Simulation summary

Calculations on the lithium copper aluminum silicide Li2Cu4AlSi (space group P4/mmm) with r2SCAN, from the optical spectrum yield a free-carrier plasma frequency ω_p of 7.59 eV.
With r2SCAN+rVV10, we obtain for Ca4GeSe5 (space group I4) a bulk modulus B_0 of 51 GPa.
With r2SCANh, we obtain for Mn2ZnAl6Sb6Te3 (space group R3) a magnetic moment per atom of 0.00 μ_B/atom.
Calculations on the rhodium silver phosphide RhAgP8 (space group P-1) with a learned potential, on a structure that the potential relaxed and DFT didn't yield a MLIP-relaxed volume (no DFT relaxation) of 16.89 Å^3/atom, an energy of formation ΔE_f from a machine-learned interatomic potential at the geometry optimized with that potential rather than DFT of -0.181 eV atom⁻¹ and a machine-learned force field energy above the hull of competing phases (MLFF-optimised geometry, not optimised by DFT) of 85 meV atom⁻¹.
With r2SCAN, we obtain for the (100) surface of Cs4Al2O4(O2) (space group P2/m) a surface formation energy of 0.14 J m⁻².
With r2SCAN, we obtain for the Sc2TeSe (01-18) surface (space group R3m) a surface formation energy of 0.74 J m⁻².
With r2SCAN, we obtain for the (0001) surface of YGaC3 (space group P6/mmm) a surface formation energy of 0.72 J m⁻².
Calculations on a (1-22)-oriented surface of tantalum oxide Ta6O (space group P-1) with r2SCAN yield an E_vac − E_F of 4.38 eV.
With r2SCAN, we obtain for NaGdTaNbO7 (space group Imma) a ΔH_f of -3.09 eV atom⁻¹.
Calculations on the zirconium titanium oxide Zr3TiO8 (space group P1) with r2SCAN yield a mean refractive index change per unit pressure of 0.87 10⁻³ per GPa, a maximum stress-optic constant C of 7.80 per TPa, a max. AOFM for longitudinal acoustic waves of 1.21 10⁻¹⁵ s³/kg and a max. Brillouin FOM (n⁷p²/ρv) of 140.4 10⁻⁹ m² s/kg.
Calculations on the (310) surface of rutile PtO2 (space group P42/mnm) with r2SCAN yield an E_vac − E_F of 6.61 eV.
Calculations on GeWMo2O8 (space group Cm) (temperature: 300) with Boltzmann equation in PET-MAD, on a structure that the potential relaxed and DFT didn't yield a κ_C/(κ_P + κ_C) at 300 K (phonon BTE, ML potential) of 1.17 %, a τ_4ph⁻¹/τ_tot⁻¹ for heat-carrying phonons at T = 300 K (machine-learned potential, Boltzmann equation) of 1.7 %, a Λ at κ_cum/κ_L = 0.5 (MLP-based phonon BTE, 300 K) of 79.0 nm, an a-axis lattice thermal conductivity at 300 K (BTE, machine-learned potential) of 16.43 W/(m K), a lattice thermal conductivity along the b axis at 300 K from the Boltzmann transport equation with a machine-learning potential of 16.99 W/(m K) and a c-axis κ_lat at 300 K from Boltzmann transport with a machine-learned force field of 11.43 W/(m K).
Calculations on the lithium iridium hydride Li2IrH3 (space group Immm) with PBEsol yield a bulk modulus B_0 of 82 GPa.
Calculations on carbon (C) (space group Fd-3m) with r2SCAN+rVV10 yield a density of 3.54 g/cm³, an energy relative to competing phases of 72 meV atom⁻¹ and a cohesion energy of 7.64 eV atom⁻¹. When it is measured, the density is 3.5 g/cm³ (diamond (bort)) and the cohesive energy is 7.36 eV per atom (diamond, bulk 3D crystal).
Calculations on the zirconium tin oxide ZrSn2O6 (space group Cmmm) with a fit to the RPA's screening (on r2SCAN's bands) yield a screening parameter μ of 1.41 Å⁻¹.
Calculations on the chromium niobium nitride Cr2NbN3 (space group P63/mmc) with r2SCAN yield a max. atomic moment of 2.37 μ_B, a J_s of 0.00 T, a magnitude of the spin polarization at the Fermi level of 0.00 % and an energy of the lowest non-ferromagnetic order relative to the ferromagnetic state of -118 meV per magnetic atom.
Calculations on the niobium technetium nickel boride Nb5TcNi2B6 (space group Cm) with PBEsol yield a density of 8.20 g/cm³, an energy relative to competing phases of 19 meV atom⁻¹ and a density of states at the Fermi level of 0.47 per eV per atom.
Calculations on TiGe2O6 (space group P-31m) (temperature: 300) with Boltzmann equation in PET-MAD, on a structure that the potential relaxed and DFT didn't yield a direction-averaged lattice thermal conductivity at 300 K from the phonon BTE with a machine-learning interatomic potential of 11.72 W/(m K), a largest eigenvalue of the κ_l tensor at 300 K (MLIP + BTE) of 11.89 W/(m K), a lowest directional lattice thermal conductivity at 300 K from the Boltzmann transport equation with a machine-learning interatomic potential of 11.38 W/(m K), a ratio of κ_L along the most conductive direction to that along the least conductive at 300 K (Boltzmann transport, ML interatomic potential) of 1.04, a κ_L,avg (300 K, isotopically pure, BTE, MLIP) of 11.94 W/(m K) and an average phonon linewidth-to-frequency ratio at 300 K from the Boltzmann transport equation with a machine-learned interatomic potential of 1.69 %.
Calculations on Hf3CoRh2Bi3 intermetallic (space group Imm2) with r2SCAN yield a calculated minimum direct energy gap of 0.80 eV.
With r2SCAN, we obtain for a (112)-oriented surface of terbium hafnium oxide Tb4Hf3O12 (space group P-1) (remark: 4f levels left out) a valence band maximum below the vacuum level of 6.25 eV.
With r2SCAN, we obtain for Fe2CoCuBe4 intermetallic (space group P4/mmm) a ΔH_f of -0.12 eV atom⁻¹.
Calculations on aluminum orthoborate (AlBO3) (space group P6322) with DD-RSH-CAM yield a calculated lowest direct band-to-band transition energy minus band gap in DD-RSH-CAM of 0.43 eV.
Calculations on Fe2CoAs2P4 (space group P-1) (gap: G0W0, wavelength: 248, thickness: 500) with r2SCAN yield a calculated Kane energy at the minimum direct band gap of 0.01 eV.
Calculations on a (102)-oriented surface of silver gold gallium telluride AgAuGa2Te4 (space group I-4) with r2SCAN+rVV10 yield a surface formation energy of 0.40 J m⁻².